First-principles data

vdW-DF run on CaGeO3 perovskite in Pnma, (001) surface, 7.9 Å film finished: CBM depth below vacuum = 4.48 eV
HSE06 run on Ca2Pt2In3Ga in Cm finished: DOS within ~0.4 eV of EF = 0.333 states/eV per atom
PBEsol run on VNbO4 (001) surface in I41/a, No. 88, thickness t = 12.6 Å finished: highest spin magnetic moment among all atomic sites = 1.578 Bohr magnetons
r²SCAN+D3(BJ) run on Cd6S4SeTe in R3, No. 146, Al at the Cd position (next to 3 S and 1 Se), 1/12 substitution finished: calculated widest gap in the density of states around EF = 1.071 eV, calculated HOMO-LUMO gap = 0.000 eV